DFT results

A neutral vacancy on the Bi sublattice in tetragonal BiOS (space group I4/mmm, tetragonal) (in the bismuth-rich limit) was studied in r2SCAN+rVV10, where its ΔE$_{f}$ equals 3.45 eV. A neutral Mn vacancy in MnCoAl5 (space group P4/mmm) (Mn-rich) was studied in r2SCAN, where its ΔE$_{f}$ equals 0.88 eV.